Compound  Symmetry  Theory  Calculated band gap Eg [eV]
InAlO₃  R3, No. 146  DFT-PBE  2.44
KAgCl₂  Cm, No. 8  HSE06@PBE  3.54